Calculated properties

Compound, Space group, Theory, Remark, Result
RbAgS, P63/mmc, PET-OMAD-S (machine-learned potential), -, second-order elastic constant C44 16.01 GPa; isotropic Poisson ratio (VRH) 0.266; polycrystalline P-wave velocity 3.617 km/s; transverse elastic wave velocity in the polycrystal 2.044 km/s; θD^el 228.3 K
BaSr2ZnSi2O8, P-3m1, rigid-ion Morse (force field), -, second-order elastic constant C44 38.43 GPa; isotropic Poisson ratio (VRH) 0.283; polycrystalline P-wave velocity 5.567 km/s; transverse elastic wave velocity in the polycrystal 3.064 km/s; θD^el 427.5 K
cesium calcium iodide (Cs2CaI4), "I4/mmm, #139", PET-MAD-S 1.6 (machine-learned potential), -, second-order elastic constant C44 3.11 GPa; isotropic Poisson ratio (VRH) 0.288; polycrystalline P-wave velocity 2.232 km/s; transverse elastic wave velocity in the polycrystal 1.219 km/s; θD^el 108.6 K
Ga5AlN2As4, "P3m1, #156", PET-OMat-S (machine-learned potential), -, second-order elastic constant C44 35.96 GPa; isotropic Poisson ratio (VRH) 0.298; estimated Vickers hardness (empirical correlation) 5.159 GPa; polycrystalline P-wave velocity 4.886 km/s; transverse elastic wave velocity in the polycrystal 2.619 km/s; θD^el 323.3 K
magnesium cadmium mercury selenide (MgCdHgSe3), "P-4m2, #115", PET-OMAD-S (machine-learned potential), -, second-order elastic constant C44 20.13 GPa; isotropic Poisson ratio (VRH) 0.373; polycrystalline P-wave velocity 3.399 km/s; transverse elastic wave velocity in the polycrystal 1.530 km/s; θD^el 169.8 K
MgPtCuIn intermetallic, "F-43m, #216", DFT-PBEsol, -, second-order elastic constant C44 71.60 GPa; directionally averaged bare plasma frequency 7.788 eV; ρ × λ (directional average) 9.173 10⁻¹⁶ Ω m²; isotropic Poisson ratio (VRH) 0.389
SrTaPt, P4/nmm, SevenNet-l3i5 (machine-learned potential), doubtful: it relaxed to a cell whose proportions differ from the given one's by over 8%, second-order elastic constant C44 20.46 GPa; isotropic Poisson ratio (VRH) 0.387; polycrystalline P-wave velocity 3.085 km/s; transverse elastic wave velocity in the polycrystal 1.326 km/s; θD^el 154.4 K
LiSr2NSe, "P4/mmm, #123", DFT-PBEsol, -, second-order elastic constant C44 31.36 GPa; isotropic Poisson ratio (VRH) 0.206; polycrystalline P-wave velocity 5.002 km/s; transverse elastic wave velocity in the polycrystal 3.044 km/s; θD^el 362.6 K
ZnBe4Se2Te3, "I-4m2, #119", MACE-MPA-0 (machine-learned potential), -, second-order elastic constant C44 39.74 GPa; isotropic Poisson ratio (VRH) 0.285; polycrystalline P-wave velocity 4.721 km/s; transverse elastic wave velocity in the polycrystal 2.587 km/s; θD^el 307.0 K
Sr3S2Te, "P-3m1, #164", PET-OMAD-S (machine-learned potential), -, second-order elastic constant C44 37.01 GPa; isotropic Poisson ratio (VRH) 0.238; polycrystalline P-wave velocity 4.403 km/s; transverse elastic wave velocity in the polycrystal 2.580 km/s; θD^el 275.9 K
Hg5SeTe4, "I-4, #82", DFT-PBEsol, -, second-order elastic constant C44 21.02 GPa; isotropic Poisson ratio (VRH) 0.353; polycrystalline P-wave velocity 2.806 km/s; transverse elastic wave velocity in the polycrystal 1.337 km/s; θD^el 139.2 K
Ti4S7Te, R3m, PET-MAD-S 1.6 (machine-learned potential), -, second-order elastic constant C44 29.01 GPa; isotropic Poisson ratio (VRH) 0.275; polycrystalline P-wave velocity 4.783 km/s; transverse elastic wave velocity in the polycrystal 2.664 km/s; θD^el 321.8 K
hafnium platinum sulfide (Hf2PtS6), "P-3m1, #164", MACE-MPA-0+D3(BJ) (machine-learned potential), -, second-order elastic constant C44 9.33 GPa; isotropic Poisson ratio (VRH) 0.256
KLiAgVTe4, I-4, PET-MAD-S 1.6+D3(BJ) (machine-learned potential), -, second-order elastic constant C44 8.60 GPa; isotropic Poisson ratio (VRH) 0.337; polycrystalline P-wave velocity 2.747 km/s; transverse elastic wave velocity in the polycrystal 1.361 km/s; θD^el 144.2 K
Mo2Co3Pt intermetallic, "P-6m2, #187", EAM (force field), -, second-order elastic constant C44 38.54 GPa; isotropic Poisson ratio (VRH) 0.412; polycrystalline P-wave velocity 4.097 km/s; transverse elastic wave velocity in the polycrystal 1.587 km/s; θD^el 225.8 K
AgHg2ScSe4, I-42m, SevenNet-l3i5 (machine-learned potential), -, second-order elastic constant C44 14.04 GPa; isotropic Poisson ratio (VRH) 0.387; polycrystalline P-wave velocity 2.950 km/s; transverse elastic wave velocity in the polycrystal 1.266 km/s; θD^el 137.5 K
calcium lanthanum selenide (CaLa2Se3), "P-3m1, #164", PET-OMat-S (machine-learned potential), -, second-order elastic constant C44 45.66 GPa; isotropic Poisson ratio (VRH) 0.286; polycrystalline P-wave velocity 4.172 km/s; transverse elastic wave velocity in the polycrystal 2.283 km/s; θD^el 250.0 K
MgTiCuIn intermetallic, "P4mm, #99", PET-OMat-S (machine-learned potential), -, second-order elastic constant C44 48.00 GPa; isotropic Poisson ratio (VRH) 0.277; polycrystalline P-wave velocity 4.700 km/s; transverse elastic wave velocity in the polycrystal 2.611 km/s; θD^el 331.1 K
magnesium cadmium tin sulfide (MgCdSnS3), "P3m1, #156", PET-OMat-S (machine-learned potential), -, second-order elastic constant C44 29.94 GPa; isotropic Poisson ratio (VRH) 0.301; polycrystalline P-wave velocity 4.752 km/s; transverse elastic wave velocity in the polycrystal 2.536 km/s; θD^el 304.2 K
ZnGa4P4S, "R3m, #160", PET-MAD-S 1.6 (machine-learned potential), -, second-order elastic constant C44 40.61 GPa; isotropic Poisson ratio (VRH) 0.247; polycrystalline P-wave velocity 5.791 km/s; transverse elastic wave velocity in the polycrystal 3.357 km/s; θD^el 407.8 K
Zr4InAl intermetallic, "P-6m2, #187", MACE-MPA-0 (machine-learned potential), -, second-order elastic constant C44 50.78 GPa; isotropic Poisson ratio (VRH) 0.291; polycrystalline P-wave velocity 5.082 km/s; transverse elastic wave velocity in the polycrystal 2.760 km/s; θD^el 330.1 K
zirconium mercury telluride (ZrHgTe2), "R-3m, #166", PET-OMAD-S (machine-learned potential), -, second-order elastic constant C44 15.34 GPa; isotropic Poisson ratio (VRH) 0.252; polycrystalline P-wave velocity 2.594 km/s; transverse elastic wave velocity in the polycrystal 1.494 km/s; θD^el 162.7 K
SiGe5, "P63mc, #186", PET-OMAD-S (machine-learned potential), -, second-order elastic constant C44 38.28 GPa; isotropic Poisson ratio (VRH) 0.242; estimated Vickers hardness (empirical correlation) 6.625 GPa; polycrystalline P-wave velocity 5.144 km/s; transverse elastic wave velocity in the polycrystal 3.001 km/s; θD^el 352.4 K
HfPt2Cu intermetallic, "P4/mmm, #123", MACE-MPA-0 (machine-learned potential), -, second-order elastic constant C44 81.78 GPa; isotropic Poisson ratio (VRH) 0.330; polycrystalline P-wave velocity 4.316 km/s; transverse elastic wave velocity in the polycrystal 2.176 km/s; θD^el 291.1 K